Simulation summary

Al₂CS [P-3m1, trigonal] | the Bethe-Salpeter equation for an X-ray absorption spectrum (on r²SCAN's bands) | cross-section at the first peak of the C K edge by the Bethe-Salpeter equation 2.30 Mb
La₂PtCu₃ [Imm2, orthorhombic], gap: HSE06, wavelength: 193, period: 100, width: 30, height: 150 | Meep, on PBEsol | wire-grid extinction ratio at 193 nm 11.7 dB | wire-grid transmittance at 193 nm 25 %
Rh2Au [P-3m1], (01-12) surface | DFT (r2SCAN) | surface energy 1.68 J/m2
CaCu6O8 [Fm-3m], temperature: 300 | r²SCAN+U | share of the heat-carrying phonons' scattering that is by four-phonon collisions at 300 K by the Boltzmann equation in r2SCAN+U 3.3 % | free path beyond which half of the heat is carried at 300 K by the Boltzmann equation in r2SCAN+U 92.9 nm